DFT results

Crystal	Symmetry	System	Theory	Remark	Result
β-Si3N4(0001) with NH2 and NH coverages of 6.0 and 6.0 nm⁻²	-	band of the Si-N stretch of NH2 bonded to Si (the higher in wavenumber of 2 such; 2 modes per cell) at the reacting site after the step N-H* + Hf(NMe2)4 → N-Hf(NMe2)3* + HNMe2, in-plane cell area of 1.5 nm²	rev-vdW-DF2	not checked against measurements; the product may have lower forms	absolute IR intensity A per cell (E-field perpendicular to the surface) 13 km/mol
H interstitial in 4:1:1 (In:Ga:Sn) amorphous In-Ga-Sn oxide	-	155-atom supercell, sample 2	r2SCAN + transition-state theory	a learned potential made the glass; the activation energy is too high, to judge by measurements on In-Ga-Zn oxides	log10 of the defect diffusion coefficient in cm²/s for charge state +1 at 100 °C -17.3; log10 of the defect diffusion coefficient in cm²/s for charge state +1 at 200 °C -14.1; log10 of the defect diffusion coefficient in cm²/s for charge state +1 at 300 °C -12.0; log10 of the defect diffusion coefficient in cm²/s for charge state +1 at 400 °C -10.5
w-AlN	-	B_Al–Si_Al pair, defect charge 0, C1 point symmetry	PBEsol at r2SCAN's lattice	-	average distance between the defect B atom and 3 neighboring N atoms 1.580 Å; shortest Si–N bond length at the defect 1.697 Å
amorphous Ga2O3 (a-Ga2O3)	-	O atom (bonded to 3 Ga; 3.53 Å from the defect) (the higher in coupling of 2 such) at interstitial H (charge -1; as a hydroxyl; nearest metals Ga at 2.4 Å, Ga at 2.4 Å, Ga at 2.5 Å, Ga at 3.0 Å and Ga at 3.2 Å)	HSE06 on r2SCAN geometries	such values missed their lab check; a learned potential made the glass; metals trap two of the electrons	¹⁷O quadrupole coupling constant (C_Q) 5.70 MHz
single Cu adatom on Mn-substituted Ta(110) (Mn in 1/4 of the top layer)	-	-	RPBE	the same calculation in r2SCAN+rVV10 missed its lab check on metal adatoms; the clean slab's structure differs between functionals; the added element's arrangement is assumed	adatom binding energy relative to the free atom (negative = bound) -3.271 eV
a free-standing (001) film of 6 cation layers cut from polar orthorhombic (Pca21) ZrO2	-	polar axis c, 1×2 cell, with 2 × (OH⁻ added on the positive face and H⁺ added on the negative face), doped with 1 Y for Zr and 1 interstitial H per 53 Å² cell, dopants in the middle layers	r2SCAN on r2SCAN+rVV10 geometries	not checked against measurements; sensitive to the arrangement of H; its sign can depend on which middle layer the dopants took	change in vacuum-level discontinuity on dopant incorporation (surface with positive polarization charge minus surface with negative polarization charge) -0.08 eV
monoclinic ZrO2	P21/c	Rh on Zr's site	r2SCAN with HSE06 band edges	a further charge may be stable; a charge may not be stable	minimum stable charge q_min -5 e
reaction Mo((CH3)3CNH)((CH3)3CN)N* → Mo((CH3)3CN)N* + (CH3)3CNH* on Mo/N-terminated β-Mo2N(001)	-	-	harmonic transition-state theory on r2SCAN+rVV10//rev-vdW-DF2	the same calculation in rev-vdW-DF2 missed its lab check on barriers	log10 of the forward rate constant in s⁻¹ at 200 °C 1.6; log10 of the forward rate constant in s⁻¹ at 300 °C 3.6; log10 of the forward rate constant in s⁻¹ at 400 °C 5.0
a-GaZnO (Ga:Zn = 2:1)	-	O atom (of a hydroxyl; neighbours Zn at 2.03 Å (which has 4 O), Ga at 2.04 Å (5 O), Zn at 2.15 Å (4 O); H at 0.970 Å; 0.97 Å from the defect) at interstitial H (charge -1; as a hydroxyl; nearest metals Ga at 2.4 Å, Zn at 2.4 Å, Zn at 2.5 Å, Ga at 3.0 Å and Ga at 3.4 Å)	DFT-r2SCAN	not checked against measurements; a learned potential made the glass; metals trap two of the electrons; includes a lasting rearrangement of the glass; without the cell's charged background, about 0.2 eV higher per unit of positive charge; with the core hole its sign may differ	initial-state O 1s binding energy relative to the average for oxygen in the defect-free film 1.31 eV; initial-state O 1s core-level binding energy shift relative to the same atom in the defect-free structure 2.08 eV
α-cristobalite SiO2(101) surface with 4.9 single silanols/nm²	-	etch step (*O)SiF3 + FNO(g) → *ONO + SiF4(g) (FNO breaking the last Si-O back bond; once the site has reacted with 2 HF), simulation cell of 1.63 nm²	rev-vdW-DF2//r2SCAN+rVV10	not checked against measurements	energy change on adsorption of the intact reactant (negative if bound) -0.50 eV; energy of the separated products relative to the separated reactants -0.09 eV; E(adsorbed products) − E(separated reactants) -0.22 eV; E_des of the gaseous product 0.12 eV
(110) surface of tungsten, initially bare, with 14.2 hydrogen atoms added per square nanometer	-	recoil ejection of H from the surface, single trajectory, topmost H bonded to 3 W atoms of the slab and given 3.294 eV of kinetic energy along the outward normal, 0.85 nm² supercell, T = 0 K	r2SCAN molecular dynamics	-	site-projected magnetic moment of the H (atomic spheres) at 2.21 fs 0.00 μ_B; site-projected magnetic moment of the H (atomic spheres) at 4.81 fs 0.00 μ_B; site-projected magnetic moment of the H (atomic spheres) at 8.37 fs 0.00 μ_B; site-projected magnetic moment of the H (atomic spheres) at 13.57 fs 0.33 μ_B; site-projected magnetic moment of the H (atomic spheres) at 20.56 fs 0.36 μ_B
hexagonal GaN	-	Cr_Ga, neutral charge state, spin moment 3 μB, orientationally averaged	r2SCAN + T-matrix and Boltzmann transport	this method missed its lab check; leaves out scattering by the defect's spin or reorientation	kL (300 K, defect conc. 1e17 cm⁻³) 240 W/mK; κph (T = 300 K, n_def = 1 × 10¹⁸ cm⁻³) 237 W/mK; lattice thermal conductivity (LTC) with 1 × 10^19 defects/cm^3 at T = 300 K 211 W/mK; lattice thermal conductivity at 300 K for a defect concentration of 1 × 10²⁰ cm⁻³ 128 W/mK; phononic thermal conductivity at 300 K with 1 × 10²¹ defects per cubic centimetre 41.5 W/mK
bare Rh(111)	-	Al atom (bonded to 3 N, and to 3 Rh of the surface) of intact adsorbed Al(NMe2)3, coverage 1.01 per nm²	RPBE ΔSCF on r2SCAN+rVV10 geometries	not checked against measurements	core-level Al 2p3/2 binding-energy shift (relative to Al bonded to 3 N in gaseous Al(NMe2)3, after adding the adsorbate-free surface's work function) -0.26 eV
N on O's site near the interface of Al2O3 on GaN(0001)	-	4.6 Å into the amorphous Al2O3 from interface 2, the N face, (000-1), of GaN against Al2O3, at a site bonded to 3 Al	HISS	one site in one model; the same calculation in HSE06 missed its lab check	effective correlation energy U (negative for negative-U behavior), charge state 0 0.78 eV
amorphous hydrogenated silicon with 10 at.% hydrogen content (simulated as H12Si108)	-	reaction Si-Si + CH3OH → Si-OCH3 + H-Si of one molecule with one Si-Si bond, at one 2.36 Å bond picked as typical, with the attacked Si bonded to 4 Si, and the leaving Si to 4 Si at angles of 88°, 102° and 111° to the bond, at the transition state	r2SCAN+rVV10	a learned potential made the glass; the highest of 3 saddles	imaginary frequency ωi of the unstable mode in an otherwise rigid glass 1065 cm⁻¹; Si···Si separation between the attacked centre and the departing atom 2.37 Å; Si(attacked)–O(molecule) distance 2.01 Å; distance between the attacking molecule's oxygen and the transferring hydrogen 1.49 Å; distance of the transferred hydrogen atom from the leaving silicon atom 1.71 Å
the reaction CH2CCHCCH* → CHCCHCCH* + H* on Ir(100)	-	-	rev-vdW-DF2	not checked against measurements	ΔEr (each adsorbed species calculated separately) -0.06 eV
protolytic elimination of HF from RuOF4 + CH3OH to form RuO(CH3O)F3 in the gas phase	-	-	ωB97M-V//ωB97X-D3(BJ)	-	κ_Eck at 100 °C for the highest-lying TS 1; κ_Eck at 200 °C for the highest-lying TS 1; κ_Eck at 300 °C for the highest-lying TS 1; κ_Eck at 400 °C for the highest-lying TS 1
(La, Mo)-codoped t-Hf0.5Zr0.5O2 (P42/nmc) with dopants on 12.5% and 6.25% of cation sites, respectively	-	σ = 0, single SQS configuration, Hf13Zr13La4Mo2O64	DFT (LDA)	not checked against measurements; the tetragonal cell is distorted, and is tetragonal only on average	theoretical bandgap (counting any defect levels) 2.31 eV
HfO2	Pca21	C on O's site next to Mg on Hf's site, charge +1, at a 3-fold site of O, C1 symmetry, local vibrational mode: the 2nd highest of 2, an asymmetric O-C-O stretch	PBEsol at r2SCAN's lattice	its lab check passed, but had no case like this	mode frequency (harmonic) 923 cm⁻¹
H2 adsorbate on Ru(0001) predosed with 1.9 hfac per square nanometre	-	1.59 nm² cell, hfac: hexafluoroacetylacetonate	RPBE//rev-vdW-DF2	the same calculation in rev-vdW-DF2 missed its lab check on clean surfaces	adsorption energy ΔE_ads (exothermic negative) -0.24 eV
Ca and Sn co-doped wurtzite GaN (4.17% and 4.17% of cation sites, respectively)	-	zero stress, single Ga44Ca2Sn2N48 SQS, monodomain state	DFT-r2SCAN	not checked against measurements	C11 332 GPa; C12 128 GPa; C13 98 GPa; C33 356 GPa; C44 89 GPa
HfN	Fm-3m	yttrium diffusing by the vacancy mechanism, at a Hf lattice site with a paired Hf vacancy, rich limits bounded by the pure elements or by spontaneously forming vacancies, no competing compounds included	optB86b-vdW on r2SCAN geometries	the same calculation in r2SCAN missed its lab check; diffusion in real samples may be far faster	activation energy of diffusion with equilibrium vacancies, Hf-rich 6.34 eV; activation energy of diffusion with equilibrium vacancies, N-rich 4.68 eV
S substituting for Si, plus added H, near the interface of the HfO2/SiO2 stack on Si0.75Ge0.25(001) strained to Si	-	interface 1 (upper (001) face of Si0.75Ge0.25 under SiO2), 2.5 Å into Si0.75Ge0.25	DFT-HSE06	one site in one model	net spin moment, q = 0 1 μ_B; Hirshfeld spin population of the most spin-polarized atom, Si, charge state 0 0.43 μ_B
ZrN	Fm-3m	boron hopping between interstitial positions, kick-out ground state B_N, highest-energy saddle point of three-dimensional diffusion, 1 N nearest neighbours	DFT-r2SCAN	-	closest B-N contact 1.45 Å; separation of the boron atom from the closest ideal B-neighboring nitrogen lattice site 1.54 Å; jump length λ of the boron atom 0.52 Å